Calculated properties

Formula; Case; Theory; Remark; Result
gaseous VCl3(NCO)⁻; anion of: trichloro(isocyanato)vanadium; ωB97M-V//ωB97X-D3(BJ); -; ground-state multiplicity 3
a-InGaZnO4; "O atom (bonded to 2 In and 2 Zn; 2.61 Å from the defect) at an O vacancy holding one H (charge +1; as H on metal; the missing O was bonded to 1 In and 2 Ga; nearest metals Ga at 1.9 Å, Ga at 2.1 Å, In at 2.3 Å, Zn at 2.8 Å and Zn at 3.1 Å)"; LAK on r2SCAN geometries; "such values missed their lab check; a learned potential made the glass; includes a lasting rearrangement of the glass"; ¹⁷O NMR quadrupolar coupling parameter C_Q -1.90 MHz
wurtzite AlN with 6.25% Zn on the cation sublattice compensated by V_N on 2.08% of N sites; zero external stress, random alloy modelled by one Al45Zn3N47 SQS, no domain walls; PBEsol; the same calculation in r2SCAN+rVV10 missed its lab check; "piezoelectric strain coefficient d33 6.8 pm/V; piezoelectric strain coefficient d31 -2.7 pm/V; piezoelectric strain coefficient d15 -3.4 pm/V; piezoelectric strain coefficient d33,f of a laterally clamped film, along c 5.09 pm/V"
the reaction Ta(CH3)2* → Ta(CH2)(CH3)* + H* on Al-terminated Al3Ta(110); -; r2SCAN+rVV10//rev-vdW-DF2; "the same calculation in rev-vdW-DF2 missed its lab check; the barrier may be too low, as DFT didn't follow the whole path"; transition-state energy relative to the adsorbed reactant 0.59 eV